* antiperovskite Sc3SnC, relaxed using the r2SCAN functional: r2SCAN + spin-orbit coupling + Boltzmann transport with a constant mean free path (remark: the same calculation in r2SCAN missed its lab check) single-band carrier concentration at 295 K from the absolute value of the mean RH 1.61 ×10²² cm⁻³, Hall mobility at 295 K divided by the mean free path in nm 1.96 cm² V⁻¹ s⁻¹
* tetragonal P42/nmc Hf0.5Zr0.5O2 with Sc substituting 6.25% of the cation sites and charge-compensating vacancies on 1.56% of the O sites, epitaxially strained to the (111) plane of the polar phase at +1% biaxial strain, in its own lowest-energy orientation, single Hf15Zr15Sc2O63 SQS: HSE06 on r2SCAN+rVV10 geometries (remark: not checked against measurements) calculated band-gap energy (counting any defect levels) 5.57 eV
* alpha-alumina, native O interstitial (O(i)), +2 charge state, S = 1, near-C1 symmetry: hybrid DFT (HSE06) (remark: a lower, rearranged state exists; the ground state is unsure) total net spin on aluminum atoms -0.01 electrons, total net spin on oxygen atoms 2.01 electrons
* sphalerite-type AlN with Zr occupying 6.25% of the cation sublattice and compensating vacancies occupying 2.08% of it, fully relaxed, single Al44Zr3N48 SQS: r2SCAN+rVV10 (remark: not checked against measurements) energy difference from the wurtzite phase, E − E_wurtzite 61.8 meV per formula unit